DFT results

Formula; System; Method; Remark; Total electron-impact ionization cross section at 12 eV [Å²]; Total electron-impact ionization cross section at 15 eV [Å²]; Total electron-impact ionization cross section at 20 eV [Å²]; Total electron-impact ionization cross section at 30 eV [Å²]; Total electron-impact ionization cross section at 50 eV [Å²]; Total electron-impact ionization cross section at 70 eV [Å²]
gaseous PdOF; name: fluorooxopalladium; binary-encounter-Bethe (BEB) theory on Hartree-Fock orbitals with an ωB97M-V threshold; "not checked against measurements; Hartree-Fock's electronic state may differ from DFT's"; 0.0242; 0.346; 1.56; 3.63; 5.71; 6.51